First-principles data

Compound & Symmetry & System & Method & Result \\
\hline
tetragonal Al$_2$RbKSi$_2$ & #99 & - & LDA & volume 24.3 Å³ per atom \\
tetragonal ordered Ge$_{0.5}$Si$_{0.5}$C & #115 & (001) biaxial strain, ε = +1.2% & WC & computed band gap 1.52 eV \\